First-principles data

Within r2SCAN+U, Lu5Fe2O12 (space group C2) is found to have a magnetic moment of 0.37 μB per atom.

Within r2SCAN+rVV10, monoclinic silver carbonate is found to have a magnetic moment of 0.00 μB per atom.